DFT-r2SCAN gives hexagonal Be12GeSi8B3C9N3 (P6_3cm, no. 185) a theoretical density of 3.09 g cm⁻³, an energy above the convex hull of competing phases of 97 meV/atom and an atomization energy per atom of 5.56 eV/atom.
DFT-r2SCAN gives Ti9O17 (C2/m) (remark: the magnetic order is undecided) a maximum local magnetic moment of 0.41 Bohr magnetons, a μ_0M_s of 0.06 T and an absolute spin polarisation at the Fermi level of 43 %.
r2SCAN+rVV10 gives orthorhombic Ba2BiInS5 (Cmc2_1, no. 36) a ΔH_f of -1.52 eV/atom.
r2SCAN+D4 predicts that triclinic Ni3CrMoO8(SO4) (P-1, no. 2) has a theoretical density of 4.45 g cm⁻³ and an energy above the convex hull of competing phases of 12 meV/atom.
DFT-r2SCAN gives the (001) surface of CaLu2O4 (Cmcm) a specific surface energy of 1.24 J/m2.
r2SCAN+U predicts that the cubic Cu3Hf2Ta2O12(210) surface (Pn-3, no. 201) (remark: may be polar) has a specific surface energy of 1.59 J/m2.
r2SCAN+rVV10 gives the (110) surface of Bi2B3Br3 (I4/mcm) a specific surface energy of 0.20 J/m2.
DFT-r2SCAN gives CsKCa6Si2As2 (P2/m) a theoretical density of 2.52 g cm⁻³, an energy above the convex hull of competing phases of 62 meV/atom and an atomization energy per atom of 3.18 eV/atom.
DFT-HSE06 predicts that orthorhombic Y2ThSiON4 (Cmc2_1, no. 36) has a theoretical band gap of 2.96 eV.
DFT-r2SCAN gives the (001) surface of TiMo2Au (P42/mmc) (remark: on (001), O next to Ti, H to Mo and Ti) a r2SCAN dissociative adsorption energy of H2O (adjacent fragments) of -2.55 eV.
DFT-r2SCAN predicts that ScAlW3O12 (P213) has a theoretical density of 4.48 g cm⁻³, an energy above the convex hull of competing phases of 17 meV/atom and an atomization energy per atom of 6.54 eV/atom.
r2SCAN0 predicts that monoclinic Cs15Ca16CrI16Br32 (Cm, no. 8) has a ΔH_f of -2.16 eV/atom.
r2SCAN+rVV10 gives a neutral Te vacancy in Mg3In2Te4 (P-3m1) a M_tot(with vacancy) − M_tot(pristine) of 0.00 Bohr magnetons.
DFT-r2SCAN predicts that the tetragonal FeNi12Ga2Sb(111) surface (I4/mmm, no. 139) has a work function of 4.83 eV.
r2SCAN+U gives orthorhombic Li4Fe3CrO8 (Pmma, no. 51) a ΔH_f of -2.04 eV/atom.
DFT-r2SCAN predicts that the monoclinic SnTaO3(001) surface (C2, no. 5) has a work function of 3.66 eV.
As measured, KZnF3 (cubic perovskite, Pm-3m) has a density of 4.024 g/cm³ (295 K, X-ray density). DFT-PBEsol gives hexagonal KZnF3 (P6_3/mmc, no. 194) a theoretical density of 3.88 g cm⁻³.
DFT-r2SCAN predicts that triclinic YBiSc2(BO3)4 (P1, no. 1) has an energy above the convex hull of competing phases of 24 meV/atom.
DFT-r2SCAN predicts that the (123) surface of Sc3Ni2Ga9 (Immm) (no spin) has a specific surface energy of 1.17 J/m2.
DFT-r2SCAN predicts that tetragonal Sr2NiNbO6 (I4/m, no. 87) has a ΔH_f of -2.68 eV/atom.
r2SCAN+rVV10 predicts that orthorhombic Li2SnTe2 (Pnma, no. 62) has a theoretical density of 4.75 g cm⁻³ and an atomization energy per atom of 3.08 eV/atom.
r2SCAN+rVV10 gives tetragonal Mg4AlSbTe4 (I-4, no. 82) a bulk modulus K of 39 GPa.
r2SCAN+rVV10 predicts that orthorhombic Ba3Sr2(BO3)3Br (C222_1, no. 20) has a theoretical density of 4.80 g cm⁻³ and an atomization energy per atom of 6.22 eV/atom.
DFT-r2SCAN gives AcTc2Ge2 (I4/mmm) an average volume per atom of 20.4 Å³ per atom.
DFT-r2SCAN predicts that orthorhombic LiTi2N3 (Fddd, no. 70) has a theoretical density of 4.30 g cm⁻³, an energy above the convex hull of competing phases of 14 meV/atom and an atomization energy per atom of 5.82 eV/atom.
r2SCAN+rVV10 predicts that the orthorhombic Cs2MgTiO4(101) surface (Pca2_1, no. 29) has a specific surface energy of 0.72 J/m2.
DFT-HSE06 gives rhombohedral ordered Ba0.5Sr0.5Te (R-3m, no. 166) a theoretical band gap of 2.32 eV.
r2SCAN+rVV10 gives the (0001) surface of KPt3In5Ga (P-3m1) a work function of 2.56 eV.
DFT-r2SCAN gives SrCdB8O14 (Pm) a ΔH_f of -2.60 eV/atom.
DFT-r2SCAN gives triclinic Ba4Sr5Cd3Mo4O24 (P-1, no. 2) a theoretical density of 6.04 g cm⁻³, an energy above the convex hull of competing phases of 15 meV/atom and an atomization energy per atom of 5.36 eV/atom.
DFT-r2SCAN gives tetragonal BaSrOTe (P4/nmm, no. 129) a ΔH_f of -2.50 eV/atom.
r2SCAN+rVV10 predicts that monoclinic Bi16MoSb15Te47I (Cm, no. 8) (remark: the magnetic order is undecided) has a maximum local magnetic moment of 2.15 Bohr magnetons, a μ_0M_s of 0.01 T, an absolute spin polarisation at the Fermi level of 11 % and an energy by which FM order is favored over the best competing order of 0.0 meV per magnetic atom.